Formula	Case	Functional	Remark	300 °C reverse rate constant per site at unit coverages, log10(k/s⁻¹)
reaction between adsorbed cyclo[C(C(CH₂)(CH₃))CHCHC(CH₃)(O)CHCH] and adsorbed O that yields adsorbed cyclo[C(C(CH)(CH₃))CHCHC(CH₃)(O)CHCH] and OH on Ru(101̄1)	-	harmonic transition-state theory on optB88-vdW//rev-vdW-DF2	the same calculation in rev-vdW-DF2 missed its lab check on barriers	4.2
CH₃CH₂I* → C₂H₅* + I* on Mo(110) precovered with 5.3 I/nm²	1.12 nm² cell	harmonic transition-state theory on r2SCAN+rVV10//rev-vdW-DF2	the same calculation in rev-vdW-DF2 missed its lab check on clean surfaces' barriers; the layer rearranges into a higher form than its reference, and a lower one may exist	-2.4
Al(CH₃)₃Cl(a) + Rh(CO)₂(a) → Al(CH₃)₂Cl(a) + Rh(CH₃)(CO)₂(a) on a Rh(100) surface	-	harmonic transition-state theory on optB88-vdW//rev-vdW-DF2	the same calculation in rev-vdW-DF2 missed its lab check on barriers; the path may rise further; only an estimate, as no saddle converged; further bonds break past the saddle	0.6